Simulation summary

Ca9FeNi8O18 (space group C2/m, monoclinic) by r2SCAN+U => volume per atom 11.2 Å³ per atom
BaH2S4 (space group P21, monoclinic) by rev-vdW-DF2 => volume per atom 20.7 Å³ per atom
Cd3O4Zn (space group R32, rhombohedral) by r2SCAN+rVV10 => volume per atom 18.2 Å³ per atom
F2SSi (space group Amm2, orthorhombic) by r2SCAN+rVV10 => volume per atom 17.5 Å³ per atom